Task: estimate the scalar-relativistic CCSD(T) result for a free pair of neutral gallium and ruthenium atoms (lowest electronic state found, head-on collision, by centre-of-mass energy) (remark: not checked against measurements).
Answer: distance of closest approach (at 1 eV) 1.801 Å, distance of closest approach (at 3 eV) 1.711 Å, distance of closest approach (at 10 eV) 1.545 Å, distance of closest approach (at 30 eV) 1.339 Å and distance of closest approach (at 100 eV) 1.079 Å